According to a mean-field microkinetic model on optB88-vdW//rev-vdW-DF2 (worse than guessing on published processes), thermal ALD of Ir on Ir(111) using Ir(C₂H₄)₂(acac) and O₂ (doses: 10 Pa for 2 s then 100 Pa for 10 s, with 5 s purges, acac: acetylacetonate) (remark: this model missed its lab check; the model has no sink for the precursor's carbon, so any that stays limits growth; unlimited, CVD-like growth from an endless supply of gas, with solid C favoured; the outcome rests on a by-product's vapour pressure, which is very unsure) has a net Ir gain per ALD cycle at a substrate temperature of 400 °C of 2.6 atoms/nm².